Calculated properties

crystal & symmetry & functional & result \\
\hline
CoK3F5 & #140 & PBE+U & a 7.256 Å; unit cell dimension c 12.35 Å \\
Al2NiCo & #6 & PET-OMat-S (machine-learned potential) & volume 11.8 A^3/atom \\